| Formula | Case | Method | Remark | Result |
|---|---|---|---|---|
| a free-standing (100) film of 8 cation layers cut from tetragonal (P42/nmc) Hf0.5Zr0.5O2 | indexed on a 3.6 × 3.6 × 5.2 Å cell, Hf and Zr in alternate planes, 2×1 cell, bare | r2SCAN+rVV10 | not checked against measurements; it may have no barrier to the lower form; only metastable | mean cation–anion bond length in cation layer 7 (numbered from the higher-vacuum-level side) 2.132 angstrom; mean cation–anion bond length in cation layer 8 (numbered from the higher-vacuum-level side) 2.117 angstrom |
| a-In-Zn-O (cation ratio In:Zn = 1:1) | O atom (bonded to 3 In and 1 Zn; 3.29 Å from the defect) at interstitial H (charge -1; as H on metal; nearest metals Zn at 1.8 Å, In at 1.9 Å, Zn at 2.0 Å, Zn at 3.0 Å and In at 3.1 Å) | LAK on r2SCAN geometries | such values missed their lab check; a learned potential made the glass; it may ionize in a larger cell; usually not the lowest form at this charge | C_Q(¹⁷O) -2.17 MHz |
| single Ni atom on unsupported 1H-phase WSe2 monolayer with one W atom removed | at the transition state for passing through | r2SCAN+rVV10 | the saddle is unconfirmed | z (mid-plane of the sheet = 0) 0.00 angstrom; Bader charge of Ni 0.52 e; Hirshfeld moment on Ni 0.83 μB; net magnetic moment (spin) 4 μB; shortest Ni–Se distance d_min 2.36 angstrom; sheet deformation energy 0.30 eV |
| Al(C2H5)3(ads) → Al(C2H5)2(ads) + C2H5(ads) on mixed-terminated (Al/Sc) Al3Sc(111) | - | RPBE//rev-vdW-DF2 | - | intrinsic activation energy of the surface step, from the adsorbed reactant 0.24 eV; TS energy vs. gas-phase reactant 0.19 eV |
| a single Mo adatom on Cu(111) under 1.5% of biaxial tension | - | RPBE | the same calculation in r2SCAN+rVV10 missed its lab check on metal adatoms | E_ads (vs. isolated atom, negative = bound) -2.004 eV |
| anti-NiAs-type BRh | - | r²SCAN | not checked against measurements | ballistic conductance per unit area across the (0001) plane 0.488 ×10¹⁵ S/m²; ballistic conductance per unit area across the (10-10) plane 0.348 ×10¹⁵ S/m²; ballistic conductance per unit area across the (11-20) plane 0.355 ×10¹⁵ S/m²; ballistic conductance per unit area across the (10-11) plane 0.419 ×10¹⁵ S/m²; mean ballistic G/A, averaged over all planes 0.410 ×10¹⁵ S/m² |
| second intermediate in the aqueous cleavage of the Si-Si bond of Si(SiH3)2(OH)-SiH3 (a cluster model of silicon) by F⁻ | 2 further explicit waters, etchant at 1 mol/L, associative path; at this point: with the bond broken and a new group on the center | ωB97M-V/SMD//B3LYP-D4 | - | IAO net charge q(Si) of the central atom 1.10 e; leaving Si atom charge (IAO) -0.21 e; Wiberg index of the Si–F bond just formed 0.58 |
| 2-atom Ir cluster on β-Si3N4(0001) with 6.0 Si-H and 6.0 NH per nm² | lowest form found, including any reaction with the surface | PBEsol | the same calculation in r2SCAN+rVV10 missed its lab check; it reacts with the surface, and a lower structure may well be missing | cluster binding energy per atom vs. separated adatoms on the surface (positive = bound) 1.26 eV; energy per atom relative to the bulk metal 2.45 eV; Eb/n relative to isolated gas-phase atoms (positive = bound) 5.93 eV |
| perovskite compound PbTiO3 | stress-free, space group P4mm, pseudocubic axes a ≤ b ≤ c | LDA | not checked against measurements; functionals give different forms of the perovskite cell | average M–X–M angle between connected octahedra 168.6 ° |
| clean (110) surface of tungsten | MoO2Cl2 adsorbed on a full inhibitor layer of aniline (bound by aniline → C6H6N* + ½ H2; 2.0 per nm²), 1.48 nm² cell | rev-vdW-DF2//r2SCAN+rVV10 | not checked against measurements | adsorption energy for molecular (undissociated) adsorption, negative if favourable -4.00 eV |
| Si(111), with one H on each top Si atom | etch step Cl2(g) → Cl (on a further Si) + Cl (on its neighbour Si), with the surface's Si-Si and Si-Si and Si-H parted (the first reaction of Cl2 near the Si-Si back bond of (*Si)3SiH), 1.15 nm² cell | r2SCAN+rVV10 | not checked against measurements | pre-reaction adsorption energy, negative for a bound state -0.23 eV; ΔE_rxn (separated reactants → product) -1.04 eV |
| amorphous InGaZnO_x (In/Ga/Zn molar ratio 1/1/2) | Zn atom (bonded to 4 O at 1.95 to 2.06 Å), defect-free, quenched sample 4 | r2SCAN with semicore states | such values missed their lab check; a learned potential made the glass | zinc-67 quadrupolar coupling C_Q -13.1 MHz |
| amorphous InGaZnO_x (In/Ga/Zn molar ratio 2/1/2) | In atom (bonded to 5 O; 3.31 Å from the defect) at interstitial H (charge -1; as H on metal; nearest metals In at 1.8 Å, In at 2.0 Å, In at 3.0 Å, Ga at 3.0 Å and Zn at 3.2 Å) | r²SCAN | such values missed their lab check, which had only other elements; a learned potential made the glass; usually not the lowest form at this charge | ¹¹⁵In quadrupole coupling C_Q (eQV_zz/h) -177 MHz; quadrupolar asymmetry 0.82 |
| gas-phase ion-pair formation e⁻ + AsH2(OMe) → AsH(OMe)⁺ + H⁻ + e⁻ | - | PBE0-D3(BJ)//ωB97X-D3(BJ) | not checked against measurements | Eth (thermochemical, 0 K) 10.29 eV |
| non-polar orthorhombic (Pbcn) HfO2 with Al on 6.25% of the cation sites and compensating vacancies on 1.56% of the O sites, with the dopants filling adjacent cation planes in turn, normal to the polar phase's c axis | stress-free, Hf30Al2O63 cell | PBEsol | not checked against measurements | shortest lattice parameter of the pseudocubic cell 4.885 angstrom; length of the middle pseudocubic axis 5.174 angstrom; max(apc, bpc, cpc) 5.686 angstrom |
| PtSe2 on ZrS2 (antiparallel heterobilayer, AbC BaC stacking) | sites lettered from the bottom, anions in capitals, strained to a common lattice | HSE06-D3(BJ) on r2SCAN+rVV10 geometries | not checked against measurements | electrostatic potential offset between vacuum plateaus (top minus bottom) -101.0 mV |